First-principles data

When N-decorated O vacancy near the interface of amorphous Al2O3 on amorphous SiO2 (0.6 Å from interface 1 on the amorphous Al2O3 side) is calculated with r2SCAN (remark: one site in one model; shallow levels aren't counted; includes a wider rearrangement of the stack), the stable charge with the Fermi level at the VBM of amorphous Al2O3 is 2 e and the stable charge with the Fermi level at the CBM of amorphous Al2O3 is -1 e.